First-principles data

With r2SCAN shifted to the HSE06 gap, we obtain for CsRb2SiF7 [P4/mbm] a n_o(589 nm) of 1.45 and a real part of the refractive index for E ∥ c at 589 nm of 1.46.
Calculations on F6 Na1 Ni1 Rb2 [I4/mmm, tetragonal] with r2SCAN+U shifted to the HSE06 gap yield a n_o(589 nm) of 1.53 and a real part of the refractive index for E ∥ c at 589 nm of 1.59.
Calculations on Bi1 Cl6 Na2 Rb1 [R3, rhombohedral] with r2SCAN+rVV10 shifted to the HSE06 gap yield a n_o(589 nm) of 1.83 and a real part of the refractive index for E ∥ c at 589 nm of 1.82.
As measured, BaCO3 (Pnma) has a refractive index of 1.6 (pigment). Calculations on monoclinic barium carbonate [P21/m, monoclinic] with r2SCAN shifted to the HSE06 gap yield a principal index of refraction at λ = 589 nm with vibration direction 21° from c of 1.54, a n_b(589 nm) of 1.70 and a refractive index for 589 nm light polarised at an angle of 40° to the a-axis of 1.71.
Calculations on Sr3Ca5Mn5Ti3O24 [P1] with r2SCAN+U shifted to the HSE06 gap yield a refractive index for 589 nm light polarised at an angle of 3° to the a-axis of 2.63, a 589 nm refractive index along an indicatrix axis inclined at 17° to b of 2.68 and a principal index of refraction at λ = 589 nm with vibration direction 17° from c of 2.70.
With r2SCAN+rVV10 shifted to the HSE06 gap, we obtain for Br5 Cs2 Tl3 [C2/m, monoclinic] a n_b(589 nm) of 1.93, a refractive index n for 589 nm light polarised normal to (001) of 2.01 and a refractive index n_a at 589 nm of 2.03.
Calculations on Li2 Nb4 O11 [C2/m, monoclinic] with r2SCAN+rVV10 shifted to the HSE06 gap yield a n_b(589 nm) of 1.98, a refractive index for 589 nm light polarised at an angle of 23° to the a-axis of 2.03 and a principal index of refraction at λ = 589 nm with vibration direction 66° from c of 2.14.
With r2SCAN shifted to the HSE06 gap, we obtain for BaZnAsF [P4/nmm] a n_o(589 nm) of 3.12 and a real part of the refractive index for E ∥ c at 589 nm of 2.68.
With r2SCAN shifted to the HSE06 gap, we obtain for As2 Mg1 O6 [P63/mcm, hexagonal] a n_o(589 nm) of 1.86 and a real part of the refractive index for E ∥ c at 589 nm of 1.79.
With r2SCAN+rVV10 shifted to the HSE06 gap, we obtain for Al2 Ca3 Sb4 [C2/c, monoclinic] a refractive index for 589 nm light polarised at an angle of 34° to the a-axis of 3.93, a principal index of refraction at λ = 589 nm with vibration direction 32° from c of 4.25 and a n_b(589 nm) of 4.32.
Calculations on I6 Li2 Pd1 [P-31m, trigonal] with r2SCAN shifted to the HSE06 gap + spin-orbit coupling yield a n_o(589 nm) of 2.64 and a real part of the refractive index for E ∥ c at 589 nm of 2.76.
With r2SCAN+rVV10 shifted to the HSE06 gap, we obtain for CuOsBr6 [C2/m] a n_b(589 nm) of 1.82, an index of refraction for 589 nm light polarized perpendicular to the bc-plane of 3.33 and a real part of the refractive index for E ∥ c at 589 nm of 3.60.
Calculations on Cd1 F8 K3 Tl3 [R-3m, rhombohedral] with r2SCAN shifted to the HSE06 gap yield a n_o(589 nm) of 1.71 and a real part of the refractive index for E ∥ c at 589 nm of 1.68.
With r2SCAN+rVV10 shifted to the HSE06 gap, we obtain for Ba1 Se3 Sr1 Zn1 [Pnma, orthorhombic] a refractive index n_a at 589 nm of 2.49, a n_b(589 nm) of 2.50 and a real part of the refractive index for E ∥ c at 589 nm of 2.49.
Calculations on Ta3SIBr6 [P3m1] with r2SCAN+rVV10 shifted to the HSE06 gap yield a n_o(589 nm) of 2.30 and a real part of the refractive index for E ∥ c at 589 nm of 2.86.
With r2SCAN shifted to the HSE06 gap, we obtain for Be2 N3 P1 [Cmc21, orthorhombic] a refractive index n_a at 589 nm of 2.08, a n_b(589 nm) of 2.05 and a real part of the refractive index for E ∥ c at 589 nm of 2.09.
With r2SCAN+rVV10 shifted to the HSE06 gap, we obtain for TlPdPaSe3 [Cmcm] a refractive index n_a at 589 nm of 3.87, a n_b(589 nm) of 3.48 and a real part of the refractive index for E ∥ c at 589 nm of 4.82.
With r2SCAN shifted to the HSE06 gap, we obtain for F5 Sr1 Tl1 [C2/c, monoclinic] a principal index of refraction at λ = 589 nm with vibration direction 39° from c of 1.63, a refractive index for 589 nm light polarised at an angle of 41° to the a-axis of 1.66 and a n_b(589 nm) of 1.66.
With r2SCAN shifted to the HSE06 gap, we obtain for Ba4 O12 Pt1 Re2 [C2/m, monoclinic] a refractive index for 589 nm light polarised at an angle of 23° to the a-axis of 2.43, a principal index of refraction at λ = 589 nm with vibration direction 10° from c of 2.96 and a n_b(589 nm) of 3.00.
With r2SCAN shifted to the HSE06 gap, we obtain for Np1 O12 Rb2 Ta3 [R-3m, rhombohedral] a n_o(589 nm) of 2.12 and a real part of the refractive index for E ∥ c at 589 nm of 2.13.
With r2SCAN+rVV10 shifted to the HSE06 gap, we obtain for Br6 In1 Pu2 [P-31m, trigonal] a n_o(589 nm) of 2.13 and a real part of the refractive index for E ∥ c at 589 nm of 2.21.
Calculations on K3PaTe4 [Cmmm] with r2SCAN+rVV10 shifted to the HSE06 gap yield a refractive index n_a at 589 nm of 2.50, a n_b(589 nm) of 3.11 and a real part of the refractive index for E ∥ c at 589 nm of 3.22.
With r2SCAN shifted to the HSE06 gap, we obtain for In3 Li4 O8 Rh1 [R-3m, rhombohedral] a n_o(589 nm) of 2.06 and a real part of the refractive index for E ∥ c at 589 nm of 1.97.
With r2SCAN+rVV10 shifted to the HSE06 gap, we obtain for MgAl2Te2Se2 [C2] a n(589 nm) nearly ⊥ bc of 2.57, a n_b(589 nm) of 2.57 and a principal index of refraction at λ = 589 nm with vibration direction 8° from c of 2.58.
With r2SCAN+rVV10 shifted to the HSE06 gap, we obtain for Ba1 Mg2 P2 [Fddd, orthorhombic] a refractive index n_a at 589 nm of 3.11, a n_b(589 nm) of 3.23 and a real part of the refractive index for E ∥ c at 589 nm of 2.98.
Calculations on Li4CrPaO6 [C2] with r2SCAN+U shifted to the HSE06 gap yield a refractive index at 589 nm for light polarized nearly perpendicular to the ab plane of 1.88, a 589 nm refractive index along an indicatrix axis inclined at 7° to b of 1.99 and a refractive index for 589 nm light polarised at an angle of 8° to the a-axis of 2.00.
When BiB3O6 (C2) is measured, the refractive index is 1.917 (single crystal, at 1064 nm, greatest principal value, 298 K). With r2SCAN shifted to the HSE06 gap + spin-orbit coupling, we obtain for α-bismuth triborate [C2, monoclinic] a n_b(589 nm) of 1.80, a principal index of refraction at λ = 589 nm with vibration direction 52° from c of 1.82 and a refractive index for 589 nm light polarised at an angle of 37° to the a-axis of 1.94.
With r2SCAN+rVV10 shifted to the HSE06 gap, we obtain for Ca1 Cs1 P1 Se4 [P21/m, monoclinic] a principal index of refraction at λ = 589 nm with vibration direction 41° from c of 2.27, a n_b(589 nm) of 2.37 and a refractive index for 589 nm light polarised at an angle of 22° to the a-axis of 2.39.
Calculations on C15H12N2OS [P-1, triclinic] with r2SCAN+rVV10 shifted to the HSE06 gap yield a 589 nm refractive index along an indicatrix axis inclined at 41° to b of 1.73, a refractive index for 589 nm light polarised at an angle of 47° to the a-axis of 2.01 and a refractive index for 589 nm light polarised at an angle of 53° to the a-axis of 2.11.
Calculations on Pd4 Rb2 S17 U6 [P4/mnc, tetragonal] with r2SCAN shifted to the HSE06 gap yield a n_o(589 nm) of 3.69 and a real part of the refractive index for E ∥ c at 589 nm of 3.30.
Calculations on Bi4 Ni1 S7 [C2/m, monoclinic] with r2SCAN shifted to the HSE06 gap yield a refractive index at 589 nm for light polarized nearly perpendicular to the ab plane of 3.59, a refractive index for 589 nm light polarised at an angle of 8° to the a-axis of 4.32 and a n_b(589 nm) of 4.48.
With r2SCAN+rVV10 shifted to the HSE06 gap, we obtain for C5H2Cl2N4 [P212121, orthorhombic] a refractive index n_a at 589 nm of 1.90, a n_b(589 nm) of 2.01 and a real part of the refractive index for E ∥ c at 589 nm of 1.72.